DFT results

When the (0001) surface plane of RhAl₃ in P6₃/mmc (3.9-Å-thick slab) is calculated with DFT-HSE06, the work function is 3.1 eV.
We ran DFT-r2SCAN on the (1 1 0) surface plane of Hf₅NbRh₄ in P4/mmm (7.0-Å-thick slab) and found that its work function is 4.1 eV.
When a (100) film of TlCu₃Se₂ (around 14 angstroms thick, outermost selenium swapped out for tellurium) is calculated with DFT-HSE06 (remark: doubtful: this k-mesh is coarse for a metal), the work function is 3.9 eV.
We ran DFT (LDA) on the (1 1 0) surface plane of AuAgIn in I4mm (4.5-Å-thick slab) and found that its work function is 4.4 eV.
We ran r2SCAN+rVV10 on a sheet of WSnS4 in C2/m (2 layers) and found that its work function is 6.1 eV.
When the (112̄0) surface plane of BaRhTeO₆ in P312 (7.8-Å-thick slab) is calculated with DFT-HSE06, the work function is 5.5 eV.
When the (1 1 0) surface plane of WIr₂In in P4/mmm (4.0-Å-thick slab) is calculated with DFT-r2SCAN, the work function is 4.7 eV.
We ran DFT-HSE06 on the (1 0 0) surface plane of Pt₈Ni in I4/mmm (12.3-Å-thick slab) (remark: doubtful) and found that its work function is 5.1 eV.
When the (112̄0) surface plane of Co₃NiCu₂ in P6̄m2 (6.2-Å-thick slab) is calculated with DFT-HSE06 (remark: doubtful: the run may have ended in a false, metastable or unconverged electronic or spin state), the work function is 4.3 eV.
When the (0 0 1) surface plane of BaIrP in Cmce (11.5-Å-thick slab) is calculated with DFT-r2SCAN, the work function is 3.8 eV.
When the (0 0 1) surface plane of WMo₂Si₆ in Fmmm (20.3-Å-thick slab) is calculated with r2SCAN+SOC, the work function is 4.1 eV.
When the (112̄0) surface plane of PtCu₃ in R3̄m (4.0-Å-thick slab) is calculated with DFT-r2SCAN, the work function is 4.8 eV.
When the (101̄0) surface plane of LaAg₃Zn₂ in P6₃/mmc (3.9-Å-thick slab) is calculated with DFT-HSE06, the work function is 3.8 eV.
When the (101̄0) surface plane of Mg₂Ga in R32 (4.6-Å-thick slab) is calculated with DFT-HSE06, the work function is 3.8 eV.
When the (1 1 0) surface plane of PtAu₃ in P4/mmm (6.1-Å-thick slab) is calculated with DFT-r2SCAN, the work function is 5.4 eV.
When a sheet of HfSeTe is calculated with DFT-PBEsol, the work function is 4.9 eV.